Computed values

Ni5N(010) surface (Cmmm) by r2SCAN → work function 5.00 eV
Ca4Fe6Ni5 (P-62m) by r2SCAN → density 5.13 g/cm³, energy above competing phases 175 meV/atom, cohesive energy 3.88 eV/atom, states at Fermi level 0.98 per eV per atom
CdAl16Sn7O32 (Pm) by r2SCANh → formation energy -2.68 eV/atom
BaAg2SiS4 (I-42m) by HSE06 → magnetic moment 0.00 μB/atom
Cs8PbSn3Te12 (C2) by HSE06+D3 → theoretical band gap 1.28 eV
MgAl2SiN4(230) surface (Pmn2_1) by r2SCAN → surface energy 2.24 J/m2
Rb8Na2LiInAl4F24 (P4/mmm) by r2SCAN → volume 14.8 Å³/atom
Ac2MgZrTe6 (P2_1/c) by HSE06 → theoretical band gap 1.20 eV
Ni2ZnSn2(11-20) surface (P-3m1), spin-unpolarized by r2SCAN → work function 4.53 eV
K3Cu3As2S6 (R32), (10-14) surface by r2SCAN (remark: perhaps lowered by a distortion) → surface energy 0.06 J/m2
BaGeSi3O9 (P-6c2), substitutional N on the O site (N_O) by the study of a defect (r2SCAN, against HSE06's band edges) → peak energy of the acceptor's emission 2.24 eV, defect's formation energy in mid-gap, under the growth that favours it 2.55 eV
LaLu(BO3)2 (R-3) by an estimate of Ce³⁺'s light (r2SCAN+U ΔSCF and a learned potential's force constants, scaled to measurement) → estimated energy of Ce³⁺'s 5d-4f emission 3.59 eV
Ba4Zn5As4O3 (I-4m2) by HSE06 → theoretical least direct gap 0.89 eV
Ta48Ge15Sb (P1) by PBEsol → formation energy -0.30 eV/atom
Mo3ReAsTe7 (Pm) by r2SCANh → magnetic moment 0.00 μB/atom
YAl3C3 (R3m) by r2SCAN → formation energy -0.41 eV/atom
NdPaO4 (P4/mmm) by r2SCAN → bulk modulus 167 GPa
3R-MoSe2(0001) surface (R3m) by r2SCAN+rVV10 → surface energy 0.19 J/m2
KTb3Ni8As8 (P4/mmm) by r2SCAN → volume 16.9 Å³/atom
MoSiSb (P4/nmm) by r2SCAN → shear modulus 69 GPa, Young's modulus 178 GPa
LuUO4 (P4/mmm) by r2SCAN → density 10.72 g/cm³, energy above competing phases 38 meV/atom, cohesive energy 7.26 eV/atom
CuSbAs2 (P-4m2) by r2SCAN+rVV10 → formation energy 0.07 eV/atom
ScGa2AlO6 (Pna2_1) by r2SCAN → magnetic moment 0.00 μB/atom
L12-ordered Fe3Pt by r2SCAN → magnetic moment 2.34 μB/atom [experimental value: saturation moment per atom = 2.2 μB (Cu3Au (L1_2) type, ordered, extrapolated to 0 K, magnetization)]
Ca6Bi2S9 (C2/c) by G0W0 from r2SCAN (with r2SCAN's spin-orbit coupling added) → theoretical least direct gap by G0W0 with spin-orbit coupling 1.70 eV, theoretical excess of the least direct gap over the band gap by G0W0 with spin-orbit coupling 0.03 eV
BaSe2 (I4/mcm) by r2SCAN+rVV10 → density 5.25 g/cm³, energy above competing phases 12 meV/atom, cohesive energy 4.17 eV/atom [experimental value: BaSe2 (ThC2 type, C2/c): density = 4.94 g/cm³ (X-ray diffraction)]
LaMgAl3C2N2(201) surface (C2/m) by r2SCAN (remark: on (201), C next to La, H to N) → energy of CH4's fragments side by side in r2SCAN -0.05 eV
Li2LuHfN3 (R3m) by r2SCAN → density 8.87 g/cm³, energy above competing phases 33 meV/atom, cohesive energy 5.56 eV/atom
YFeGe2 (P2_1/m) by r2SCAN → largest atomic moment 1.77 μB, magnetisation 0.00 T, size of the spin polarisation at Fermi level 0.00 %, lead of parallel spins over the best other order -68 meV per magnetic atom
Pd9As8 (Fm-3m) by r2SCAN+rVV10 → magnetic moment 0.00 μB/atom
Ir2AgP2Cl (I4/mmm) by r2SCAN → formation energy -0.56 eV/atom
2H-TaSe2 (P6_3/mmc) by r2SCAN+rVV10 → formation energy -0.94 eV/atom